Calculated properties

- thermal atomic layer deposition of iridium on Ir(111) using CpIr(CO)2 followed by O$_2$ and then CH$_3$OH, doses: 10 Pa for 2 s then 100 Pa for 10 s then 100 Pa for 10 s, with 5 s purges: a mean-field microkinetic model on rev-vdW-DF2 (worse than guessing on published processes) (remark: this model missed its lab check; the precursor already loosens a ligand as it lands; the model has no sink for the precursor's carbon, so any that stays limits growth; etching; that may be false, as this functional puts deposition too far uphill; the outcome rests on a by-product's vapour pressure, which is very unsure; etching may be this functional's error) net growth per cycle (GPC) of Ir at 400 °C -6.9 atoms/nm²